Computed values

r2SCAN meta-GGA gives Mo3P [I-42m] a net moment of 0.0 μB/atom.
r2SCAN meta-GGA predicts that CaMgSe2 [R-3m] has a net moment of 0.0 μB/atom.
r2SCAN meta-GGA predicts that PuHf2O6 [P21/c, No. 14] (remark: the magnetic order is undecided) has a net moment of 0.4 μB/atom.
r2SCAN+U gives NiMnTi2O6 [P1] a net moment of 0.3 μB/atom.
r2SCAN+rVV10 predicts that Cs2CdSn [Cmcm, No. 63] has a net moment of 0.0 μB/atom.
r2SCAN+rVV10 predicts that CuNbN2 [C2/m, No. 12] has a net moment of 0.0 μB/atom.
HSE06 hybrid DFT predicts that CsRuF3 [P4/mmm, No. 123] has a net moment of 0.0 μB/atom.
HSE06 hybrid DFT gives FeSc4Al3O12 [P-6m2, No. 187] a net moment of 0.0 μB/atom.